Simulation summary

At the r²SCAN level, B diffusion along the Cu(111)/N-terminated TiN(111) coincidence interface (lattices matched 4:3 by surface cells, in-plane rotation 30°, TiN lattice strained to fit by -2.4% and -2.4%) (remark: this method missed its lab check; an idealized interface) shows a migration barrier of the interstitial B (along [-101]) of 1.00 eV and a migration barrier of the interstitial B (along [1-21]) of 1.00 eV.